zirconium diarsenide (ZrAs₂) (space group Pnma, no. 62), r2SCAN structure, axes b < a < c / LAK + Boltzmann transport with a constant relaxation time (remark: the same calculation in r2SCAN missed its lab check on Hall coefficients for a constant mean free path; the mean Hall coefficient's sign depends on the scattering that is assumed; so anisotropic that a polycrystal's value can lie far from the mean) / normal Hall coefficient at 295 K (low field along a, negative for n-type conduction): 44.8 ×10⁻¹⁰ m³/C / ordinary RH at 295 K (H ∥ b, low-field limit, negative if electron-like): -27.6 ×10⁻¹⁰ m³/C / ordinary weak-field Hall coefficient at 295 K with the field along the c axis (negative for electron-like carriers): 2.27 ×10⁻¹⁰ m³/C / ordinary ⟨RH⟩ (295 K, B → 0, orientation average): 6.49 ×10⁻¹⁰ m³/C
intermetallic Li₂AuGa (space group F-43m, no. 216) / r2SCAN + Boltzmann transport with electron-phonon scattering (remark: this method missed its lab check on Hall coefficients for a constant mean free path) / low-field ordinary Hall constant at 295 K (positive if hole-like): 1.15 ×10⁻¹⁰ m³/C / phonon-limited Hall mobility μH at 295 K: 13 cm² V⁻¹ s⁻¹
orthorhombic perovskite NbSrO₃, r2SCAN structure, axes a < c < b / r2SCAN + SOC + Boltzmann transport with a constant mean free path (remark: the same calculation in r2SCAN missed its lab check) / normal Hall coefficient at 295 K (low field along a, negative for n-type conduction): -3.08 ×10⁻¹⁰ m³/C / ordinary RH at 295 K (H ∥ b, low-field limit, negative if electron-like): -3.24 ×10⁻¹⁰ m³/C / ordinary weak-field Hall coefficient at 295 K with the field along the c axis (negative for electron-like carriers): -3.07 ×10⁻¹⁰ m³/C / ordinary ⟨RH⟩ (295 K, B → 0, orientation average): -3.13 ×10⁻¹⁰ m³/C
Pt₂NiGe (platinum nickel germanide) (space group Fmmm, no. 69), axes a < b < c / r2SCAN + Boltzmann transport with electron-phonon scattering (remark: this method missed its lab check on Hall coefficients for a constant mean free path; may not be converged) / normal Hall coefficient at 295 K (low field along a, negative for n-type conduction): 0.402 ×10⁻¹⁰ m³/C / ordinary RH at 295 K (H ∥ b, low-field limit, negative if electron-like): -10.5 ×10⁻¹⁰ m³/C / ordinary weak-field Hall coefficient at 295 K with the field along the c axis (negative for electron-like carriers): -11.7 ×10⁻¹⁰ m³/C / ordinary ⟨RH⟩ (295 K, B → 0, orientation average): -7.25 ×10⁻¹⁰ m³/C / 295 K Hall mobility calculated from directional means (phonon scattering only): 15 cm² V⁻¹ s⁻¹
intermetallic LaNi₂Sn₂ (space group I4/mmm, no. 139), r2SCAN structure / HSE06 + Boltzmann transport with a constant mean free path (remark: the same calculation in r2SCAN missed its lab check) / normal Hall coefficient at 295 K (low field along a, negative for n-type conduction): 2.19 ×10⁻¹⁰ m³/C / ordinary weak-field Hall coefficient at 295 K with the field along the c axis (negative for electron-like carriers): -1.16 ×10⁻¹⁰ m³/C / ordinary ⟨RH⟩ (295 K, B → 0, orientation average): 1.07 ×10⁻¹⁰ m³/C
distrontium nitride (Sr₂N) (space group R-3m, no. 166), r2SCAN structure / PBEsol + Boltzmann transport with a constant mean free path (remark: the same calculation in r2SCAN missed its lab check; without dispersion, so weakly bound layers or chains may lie too far apart; so anisotropic that a polycrystal's value can lie far from the mean) / normal Hall coefficient at 295 K (low field along a, negative for n-type conduction): -3.30 ×10⁻¹⁰ m³/C / ordinary weak-field Hall coefficient at 295 K with the field along the c axis (negative for electron-like carriers): -5.35 ×10⁻¹⁰ m³/C / ordinary ⟨RH⟩ (295 K, B → 0, orientation average): -3.99 ×10⁻¹⁰ m³/C
PdBi (space group P63/mmc) / r2SCAN + Boltzmann transport with electron-phonon scattering (remark: this method missed its lab check on Hall coefficients for a constant mean free path) / normal Hall coefficient at 295 K (low field along a, negative for n-type conduction): -1.21 ×10⁻¹⁰ m³/C / ordinary weak-field Hall coefficient at 295 K with the field along the c axis (negative for electron-like carriers): -1.83 ×10⁻¹⁰ m³/C / ordinary ⟨RH⟩ (295 K, B → 0, orientation average): -1.42 ×10⁻¹⁰ m³/C / 295 K Hall mobility calculated from directional means (phonon scattering only): 13 cm² V⁻¹ s⁻¹
L11 PtCu (space group R-3m), r2SCAN structure / r2SCAN + Boltzmann transport with a constant relaxation time (remark: this method missed its lab check on Hall coefficients for a constant mean free path; the mean Hall coefficient's sign depends on the scattering that is assumed; so anisotropic that a polycrystal's value can lie far from the mean) / normal Hall coefficient at 295 K (low field along a, negative for n-type conduction): -0.019 ×10⁻¹⁰ m³/C / ordinary weak-field Hall coefficient at 295 K with the field along the c axis (negative for electron-like carriers): 1.32 ×10⁻¹⁰ m³/C / ordinary ⟨RH⟩ (295 K, B → 0, orientation average): 0.429 ×10⁻¹⁰ m³/C